BaLuCu2Ge2 (P-3m1) was studied in PBEsol, where its electronic density of states near the Fermi level (within about 0.2 eV) equals 0.420 states/eV per atom, its VRH shear modulus G equals 44.50 GPa, its VRH Young's modulus equals 110.5 GPa, its elastic stiffness c11 equals 157.6 GPa, its elastic stiffness c12 equals 36.47 GPa and its elastic stiffness c13 equals 39.89 GPa. Within PBEsol, Sc$_2$PN (#123) is found to have an electronic density of states near the Fermi level (within about 0.2 eV) of 0.080 states/eV per atom. TiPtS$_2$Se$_2$ (#164) (at 6 GPa) was studied in rVV10, where its electronic density of states near the Fermi level (within about 0.2 eV) equals 0.247 states/eV per atom. VZn2 (P6/mmm) (on the lattice of VCu2) was studied in LDA, where its electronic density of states near the Fermi level (within about 0.2 eV) equals 1.075 states/eV per atom, its Fermi velocity averaged over the Fermi surface equals 3.144 10⁵ m/s, its spin polarization near E$_F$ equals 18.44 % and its largest single-site spin moment (m$_{max}$) equals 0.669 Bohr magnetons. Rh$_2$CuAl$_3$ (#164) was studied in rSCAN, where its electronic density of states near the Fermi level (within about 0.2 eV) equals 0.440 states/eV per atom. Within AM05, ZrNb$_3$C$_4$ (#47) is found to have an electronic density of states near the Fermi level (within about 0.2 eV) of 0.356 states/eV per atom. Within SCAN+rVV10, VNbWC$_3$ (#107) is found to have an electronic density of states near the Fermi level (within about 0.2 eV) of 0.452 states/eV per atom. ordered ZnS$_{0.75}$Se$_{0.25}$ (#139) was studied in PBEsol, where its electronic density of states near the Fermi level (within about 0.2 eV) equals 0.277 states/eV per atom. Within PBEsol, TiIrCoAl (#216) (at 12 GPa) (remark: doubtful: the average over energy may be far from the value at the Fermi level itself, and can even change the other way) is found to have an electronic density of states near the Fermi level (within about 0.2 eV) of 0.414 states/eV per atom and a spin polarization near E$_F$ of 56.47 %. Within PBEsol, ZrSn (P4/mmm) is found to have an electronic density of states near the Fermi level (within about 0.2 eV) of 0.530 states/eV per atom, a directionally averaged bare plasma frequency of 5.292 eV, an intraband plasma energy for polarisation parallel to the basal plane of 5.658 eV, a c-axis Drude plasma frequency of 4.470 eV, a directionally averaged resistivity–mean free path product of 12.69 10⁻¹⁶ Ω m² and a (ρλ)_ab of 11.38 10⁻¹⁶ Ω m². TaIrRhZn (#119) (+1.5% [001] uniaxial strain, lateral dimensions fixed) was studied in PBEsol, where its electronic density of states near the Fermi level (within about 0.2 eV) equals 0.315 states/eV per atom, its Fermi velocity averaged over the Fermi surface equals 6.953 10⁵ m/s, its strain energy equals 3.664 meV atom⁻¹ and its tension-positive uniaxial stress equals 5.161 GPa. V$_2$IrC (#160) was studied in PBEsol+SOC, where its electronic density of states near the Fermi level (within about 0.2 eV) equals 0.594 states/eV per atom.